First-principles data

When an O atom (bonded to 2 In and 2 Ga at 2.06 to 2.23 Å) in amorphous indium-gallium oxide (1:2 In:Ga) (quenched, defect-free, sample ID 5) is calculated with r2SCAN with semicore states (remark: such values missed their lab check; a learned potential made the glass), the oxygen-17 quadrupolar coupling C_Q is 2.44 MHz.
When an antiparallel bilayer of PtS2 sliding from AbC AcB to AbC BaC stacking (sites lettered from the bottom, anions in capitals) is calculated with rev-vdW-DF2 (remark: not checked against measurements; this method probably binds layers somewhat too strongly), the interlayer binding energy per unit area is 20.73 meV Å⁻², the E_barrier for interlayer sliding is 25.22 meV per unit cell and the interlayer sliding barrier per unit area is 2.316 meV Å⁻².
We ran PBEsol on HSE06 geometries on Hg on Si's site in zinc-blende SiGe in F-43m (an ordered alloy, charge -1, spin 1/2, about Cs symmetry, nucleus: Ge with 4 Si at 2.40 to 2.41 Å, 3.82 Å from the atom with the most spin, mean of 2 alike) (remark: sensitive to the k-mesh) and found that its spin-up minus spin-down electron count in the atom's Voronoi cell is 0.029 electrons.
When a Mn atom occupying an Al lattice site in rhombohedral aluminium fluoride is calculated with DD-RSH-CAM (remark: this charge state isn't settled), the d_min(Mn–F), q = 0 is 1.83 Å, the Δr(Mn) from the lattice site, q = 0 is 0.00 Å, the d_min(Mn–F), q = -1 is 2.01 Å and the Δr(Mn) from the lattice site, q = -1 is 0.00 Å.
When interstitial H in amorphous In2O3 (in cells of 150 atoms) is calculated with DD-PBE0 (remark: a learned potential made the glass; not checked against measurements), the σ of the lowest one-hop proton barrier to another O over sites, charge +1 is 0.25 eV.
We ran HSE06 on r2SCAN geometries on an O atom (bonded to 2 In and 1 Ga; 3.11 Å from the defect) at interstitial H (charge +1; as a hydroxyl; nearest metals Ga at 2.6 Å, In at 2.7 Å, In at 2.7 Å, Zn at 3.2 Å and Ga at 3.2 Å) in amorphous InGaZnO_x (In/Ga/Zn molar ratio 2/3/1) (remark: such values missed their lab check; a learned potential made the glass; includes a lasting rearrangement of the glass) and found that its oxygen-17 quadrupolar coupling C_Q is 5.48 MHz.
We ran DFT (r2SCAN) on Ir_i in amorphous Hf2Si2O5N2 (charge state q = +1, arithmetic mean over cells) (remark: a learned potential made the glass) and found that its Bader charge of Ir at the start of migration is 0.43 e, its net spin moment at the initial site of the migration path is 0.0 Bohr magnetons, its nearest-neighbour distance of Ir in the initial state of migration is 2.05 Å and its network deformation energy of the glass in the initial configuration of the diffusion hop is 2.12 eV.
When the reaction La(acnac)2* + Cl* → La vacancy + LaCl(acnac)2(g) (acnac = 4-iminopent-2-en-2-olate) at a top La atom (originally bonded to 8 Cl) on LaCl3(10-10) (in-plane supercell area: 1.96 nm2) is calculated with rev-vdW-DF2//r2SCAN+rVV10 (remark: not checked against measurements), the desorption energy of the etching product is 4.31 eV.
When a surface Al atom (bonded to 3 N, and to C of the adsorbate; 1.7 Å below the adsorbate-free surface's top heavy atom; one of 2 alike) beside intact adsorbed AlMe3 on (0001)-oriented AlN with three-quarters of a monolayer of fluorine atoms, referenced to the topmost aluminum layer (surface coverage 1.00 nm⁻²) is calculated with r2SCAN+rVV10 (remark: the slab has an unscreened polarization field; a bond of the surface opens), the distance from Al to its nearest bonded N neighbour is 1.89 Å, the largest bond length d(Al–N) is 1.91 Å and the length of the Al-C bond to the adsorbed species is 2.08 Å.
When AbC AcB-stacked antiparallel bilayer PbBr2 of CdI2 type (sites labeled bottom to top, uppercase for anions and lowercase for cations) is calculated with r2SCAN+rVV10, the vdW gap d_vdW (atomic plane to atomic plane) is 2.984 Å, the wavenumber of the rigid-layer shear mode is 13.2 cm⁻¹ and the rigid-layer compressional mode frequency is 22.1 cm⁻¹.
When Al(CH3)2F/Pt(111) is calculated with optB88-vdW//rev-vdW-DF2 (remark: the same calculation in rev-vdW-DF2 missed its lab check; a bond is so stretched that an adsorbate may be little more than its pieces), the E_ads (negative if bound) is -2.30 eV and the formation energy referenced to solid Al and gas-phase CH4, HF and H2 is -2.64 eV.
When a Si atom (bonded to 1 S at 2.13 Å and 3 Si at 2.31 to 2.34 Å; bonded to the added S; 1.3 Å into the Si from the interface) at a Si dangling bond (backed by three Si, a model of the Pb1 centre) with added SH (charge 0; 0.4 Å into the Si from the interface) in a stack of Si4O5N2-covered Si(001) is calculated with r2SCAN ΔSCF on HSE06 geometries (remark: atoms' shifts narrowly missed their lab check; one small model of the interface; the frozen core made Si's shifts 12% too large in test molecules), the Si 2p core-level shift relative to the same atom in the defect-free structure is 0.29 eV.
We ran rev-vdW-DF2 on the band of the O-H stretch of hydrogen-bonded OH bonded to two Al (one mode per cell) at the reacting site before the step Ru(chd)(CO)3 → Ru(chd)(CO)2* + CO (chd = 1,3-cyclohexadiene) on (0001)-oriented α-Al2O3 with a hydroxylated surface (15.3 bridging OH sites/nm²) (slab model with a cell area of 1.4 nm²) (remark: not checked against measurements) and found that its integrated IR absorption intensity per cell, polarised along the surface normal is 0.2 km/mol.
We ran harmonic transition-state theory on optB88-vdW//rev-vdW-DF2 on the reaction Co(EtCp)2* → Co(cyclo[C(CHCH3)CHCHCHCH])(EtCp)* + H* on Si-terminated CoSi2(111) precovered with 5.4 Cl per nm² (periodic surface cell of 1.49 square nanometres) (remark: the same calculation in rev-vdW-DF2 missed its lab check on clean surfaces' barriers; includes a transfer of charge that depends on the cell, and is probably overstated; may be too fast, as any rise to the separated fragments isn't counted) and found that its log10 k_fwd (s⁻¹) at 200 °C is 0.7, its log10 k_fwd (s⁻¹) at 300 °C is 2.9 and its log10 k_fwd (s⁻¹) at 400 °C is 4.4.
When Mn segregated to the coincidence interface between Cu(111) and Mo(110) (most stable solute site, one solute atom every 1.11 nm², 10:8 match of surface cells, rotated 5.3°, Mo strained 0.3% and -1.7% in-plane) is calculated with DFT (r2SCAN) (remark: an idealized interface, with no sites tried inside the Mo), the closest Mn-Cu separation at the solute atom is 2.52 Å, the closest Mn-Mo separation at the solute atom is 2.68 Å, the atoms-in-molecules (AIM) charge of the Mn solute atom is 0.56 e, the m_Hirshfeld of the Mn solute is 3.70 Bohr magnetons and the Voronoi volume of the Mn solute is 13.0 Å3.
When the reaction HCOOH* → HCOO* + H* on Ru(0001) precovered with 5.9 CH3 per nm² (1.02 nm² cell) is calculated with rev-vdW-DF2, the d(O–H) at the transition state for the bond being cleaved is 1.32 Å, the absolute value of the transition-state imaginary frequency, frozen slab is 1055 cm⁻¹, the net charge on the adsorbate at the saddle point (Bader partitioning) is -0.41 e and the ZPE(TS) − ZPE(reactant state) is -0.16 eV.
We ran DFT (r2SCAN) on N_O-F complex near the a-Al2O3/a-InGaZnO4 interface (6.5 Å into the a-InGaZnO4 from interface 1) (remark: one site in one model; the glass itself may hold the carrier; includes a wider rearrangement of the stack; its depth differs with its charge; the same calculation in HSE06 missed its lab check) and found that its +2/-2 trap level above the valence band edge of amorphous InGaZnO4 is 1.46 eV and its +1/-2 trap level above the valence band edge of amorphous InGaZnO4 is 1.42 eV.
We ran HISS on an In vacancy close to the interface between HfO2 and the In-terminated InAs(001) surface (0.2 Å into the InAs from interface 2, the lower cation-terminated (001) face of InAs against HfO2, at a site bonded to 2 As + 3 O, Fermi level at the VBM of InAs, against tetragonal In) (remark: one site in one model; includes a wider rearrangement of the stack; the carrier is trapped on other atoms nearby; the defect moves or rebonds away from this site; not converged with the cell's size; a hybrid's energy for a metal is a doubtful reference; not checked against measurements) and found that its defect formation energy in charge state 0 is 3.27 eV.
When a Zn atom (with a share of the trapped electrons; neighbours O at 1.96, 1.98 and 1.99 Å; nearest metal Zn at 2.34 Å; 4.86 Å from the defect) at interstitial H (charge -1; as a hydroxyl; nearest metals Zn at 2.3 Å, Zn at 2.3 Å, Zn at 2.6 Å, In at 2.6 Å and In at 2.6 Å) in amorphous indium-zinc oxide (1:5 In:Zn) is calculated with DFT (r2SCAN) (remark: a learned potential made the glass; metals trap two of the electrons, and in HSE06 such forms are almost never as stable as charge +1), the sphere-projected s population difference for the same atom (defective minus defect-free) is 0.08.
We ran PBEsol on r2SCAN+rVV10 geometries on a shorted capacitor of polar (Pca21) Hf0.5Zr0.5O2 (111) between Pt(111) electrodes (6 cation planes thick, ordered alloy, fcc Pt strained to fit the film, abrupt single-domain model, polarization counted from cubic fluorite, with 1/2 H added for each outermost cation at its top interface, polarized away from the top interface) (remark: not checked against measurements; an electrode reconstructed in the reference capacitor; includes any change in the interface's reconstruction) and found that its uncorrected ΔEH vs. stoichiometric interface and H2 (0 K) is -0.38 eV per H added.
We ran r2SCAN on r2SCAN+rVV10 geometries on reacted HBr (split into Br (on Cu) and H (on O)) on bare Cu2O(111) (coverage 0.81 per nm²) (remark: another termination may be more stable; the surface is metastable, as it has a lower form; includes a rearrangement of the slab; other products may be lower) and found that its adsorption-induced vacuum level shift ΔE_vac (relative to the surface without adsorbate) is 0.08 eV.
We ran r2SCAN+rVV10 on a C atom (in C8H20N2Si; bonded to 3 H and C; one of 6 alike) of reacted SiH2(NHtBu)2 (split into C8H20N2Si (on Ir) and 2 × H (on Ir)) on bare (111)-oriented iridium surface (surface coverage 0.63 nm⁻²) (remark: other products may be lower) and found that its interatomic distance between bonded C and H atoms is 1.09 Å, its carbon–carbon bond length is 1.53 Å and its Δz above the uppermost heavy atom of the adsorbate-free surface is 5.6 Å.
When dissolved Sn in TiSi2 in Cmcm (rich limits set by the pure elements or spontaneous vacancies, ignoring other compounds) is calculated with RPBE on r2SCAN geometries (remark: not checked against measurements), the Q_int (equilibrium, Ti-rich, from the most stable site) is 7.01 eV and the Q_int (equilibrium, Si-rich, from the most stable site) is 6.32 eV.
We ran hybrid DFT (HSE06) on a substitutional Si atom complexed with a substitutional B atom in diamond-cubic germanium (at the measured lattice, charge -1, C3v symmetry, local vibrational mode: the 2nd highest of 4, 2-fold degenerate) and found that its harmonic frequency calculated in the 64-atom host supercell with one k-point is 553 cm⁻¹.
We ran DFT (r2SCAN) on aluminum arsenide in F-43m (uniaxial deformation normal to the (110) planes, Poisson effect suppressed) and found that its dilatation at 1.2% applied strain in tension is 1.2 %, its dilatation at 3% applied strain in tension is 3.0 %, its dilatation at 6% applied strain in tension is 6.0 %, its dilatation at 9% applied strain in tension is 9.0 %, its dilatation at 12% applied strain in tension is 12.0 % and its dilatation at 15% applied strain in tension is 15.0 %.
When K on Te's site in alpha-TeO2 in P41212 is calculated with hybrid DFT (HSE06) (remark: the host's gap may be too narrow), the E(+/-) - E_VBM is 1.22 eV, the E_CBM - E(+/-) is 2.97 eV, the E(-/3-) - E_VBM is 1.47 eV and the E_CBM - E(-/3-) is 2.72 eV.
We ran binary-encounter-Bethe (BEB) theory on G0W0 levels//ωB97X-D3(BJ) on gaseous AlBr3 (name: aluminium tribromide) (remark: not checked against measurements) and found that its kiz (Maxwellian, Te = 2 eV) is 3.9e-16 m³/s, its kiz (Maxwellian, Te = 3 eV) is 3.6e-15 m³/s, its kiz (Maxwellian, Te = 5 eV) is 2.4e-14 m³/s and its kiz (Maxwellian, Te = 10 eV) is 1.2e-13 m³/s.
We ran DFT-PBEsol on Si substituting for Ti in a TiN(001)/monoclinic HfO2(010)/TiN(001) stack carrying 7.5 extra O atoms per nm² (outermost electrode layer at interface 1, site coordinated by 5 N + 1 O, 9.4×10¹³ cm⁻²) (remark: one site in one model; another form of the defect shifts it differently; only its sign was checked against measurements) and found that its ΔΦe, positive for increasing effective work function is -0.05 eV.
When Ag_i in amorphous Si2N2O (in charge state +1, EF = (E_VBM + E_CBM)/2, averaged over the most favourable site per cell) is calculated with HSE06 on r2SCAN geometries (remark: not checked against measurements; a learned potential made the glass; the guest binds to a flaw of the glass in some cells), the dissolution energy with respect to a free Ag atom is -0.89 eV.
We ran DD-PBE0 on HSE06 geometries on a Zr atom occupying a Hf lattice site complexed with an Y atom occupying a Hf lattice site in baddeleyite-type hafnia (charge 0, spin 1/2, about C1 symmetry, nucleus: Hf with 7 O at 2.05 to 2.18 Å, 2.16 Å from the atom with the most spin) (remark: the isotropic part lacks core polarization) and found that its isotropic hyperfine coupling constant of ¹⁷⁷Hf is -16.9 MHz and its ¹⁷⁷Hf anisotropic hyperfine parameter b (A∥ = a + 2b) is -0.65 MHz.
We ran DFT (r2SCAN) on vacancy-mediated Hf diffusion in Ta2AlC in P63/mmc (Hf substituting for Al together with an Al vacancy as the initial state, whose lowest-energy solute-vacancy complex places Hf on an Ta site) (remark: this method missed its lab check) and found that its Q at fixed vacancy concentration is 1.27 eV.
We ran r2SCAN+rVV10 on a loss peak (mostly the free O-H stretch of hydrogen-bonded OH2 bonded to Mg) in the infrared difference spectrum (after less before, reacting groups only, field normal to the surface, 20 cm-1 line width) of the step Mg-O-H* + Hf(NMe2)4 → Mg-O-Hf(NMe2)3* + HNMe2 (earlier: MgCp2 binds at O-H and loses Cp as CpH, then H2O replaces the grafted group's Cp with OH, releasing CpH) on α-cristobalite SiO2(101) with 4.9 single silanols per nm² (1.6 nm² cell) (remark: not checked against measurements; other bonds also changed, which the equation doesn't show; the product may have lower forms) and found that its infrared (IR) absorption intensity lost per simulation cell, as for one line of the same height is 36 km/mol.